Calculated properties

At the r2SCAN level, the (11-1) face of Hf8C2N3 (C2/m, No. 12) shows a WF of 3.55 eV. According to r2SCAN, Ca3ZrO5 (P21/c, No. 14) has an atomic volume of 13.5 Å³ per atom. According to r²SCAN+U, the (001) face of Ba3LaMo3O12 (P-1, No. 2) has a valence band maximum below the vacuum level of 2.90 eV. At the diffusion Monte Carlo on cohesion (with LDA's fixed nodes) level, Be4P2Te (I-4m2, No. 119) shows an E_coh (DMC) of 3.57 eV atom⁻¹. At the r2SCAN level, LuB3O6 (Ibam, No. 72) shows a calculated band-gap energy of 5.63 eV. At the r2SCAN level, Ti2InC2 (I4/mmm) shows an atomic volume of 12.7 Å³ per atom. According to r2SCAN, CaSiO2 (P21/m, No. 11) has a magnetization M of 0.00 μB/atom. At the r2SCAN level, Ra2BaIrO6 (I4/m, No. 87) shows an energy required to liberate one O2 molecule of 4.22 eV per molecule.